{"formula": "GeLaPt2Si", "sg": "Pmm2, No. 25", "xc": "DFT (PBE)", "remark": "doubtful: it includes the strain energy of another functional's geometry", "formation energy [eV atom⁻¹]": -1.0}
{"formula": "AlLa6Mg", "sg": "P4/mmm, No. 123", "case": "neutral La vacancy defect (next to 2 Al, 8 La and 2 Mg), 32-atom supercell, elemental reference states", "xc": "DFT (PBEsol)", "defect formation energy [eV]": 1.4}